LaPdAl (No. 187) by r2SCAN -> electronic density of states near the Fermi level (within about 0.2 eV) 0.761 states/eV per atom, average band velocity magnitude at EF 4.654 10⁵ m/s
CsZnBi (No. 129) by LDA -> electronic density of states near the Fermi level (within about 0.2 eV) 0.184 states/eV per atom, modulus of rigidity (Hill average) 10.30 GPa, VRH Young's modulus 26.53 GPa, C11 41.49 GPa, C12 7.52 GPa, C13 14.39 GPa
SrMnGa (No. 129) by HSE06 -> electronic density of states near the Fermi level (within about 0.2 eV) 0.271 states/eV per atom, spin polarisation of the electronic states near the Fermi level 95.72 %, largest on-site spin moment 4.149 μ_B
HfZrSeTe₅ (No. 6) by LDA -> electronic density of states near the Fermi level (within about 0.2 eV) 0.270 states/eV per atom